{"compound": "orthorhombic Ni₅Si₂", "space_group": "Cccm, No. 66", "system": "neutral Si vacancy (V_Si), 28-atom cell, Si-rich growth conditions", "method": "MACE-MPA-0 (machine-learned potential)", "formation energy [eV]": 2.89}
{"compound": "cubic IrSn₂", "space_group": "Fm3̄m, No. 225", "system": "In atom occupying a Sn lattice site (In_Sn), 1 out of 16", "method": "AM05", "remark": "doubtful: it includes the strain energy of another functional's geometry", "substitution energy [eV]": 0.20}
{"compound": "tetragonal Ba₂IrAuGe", "space_group": "P4/nmm, No. 129", "system": "(110) surface plane, d_slab = 4.3 Å", "method": "r²SCAN", "remark": "doubtful: it includes the strain energy of another functional's geometry", "surface energy [J/m²]": 0.68}
{"compound": "orthorhombic Au₂Cu", "space_group": "Pnma, No. 62", "method": "GGA-PBEsol", "density of states within about 0.4 eV of the Fermi level [states/eV per atom]": 0.308}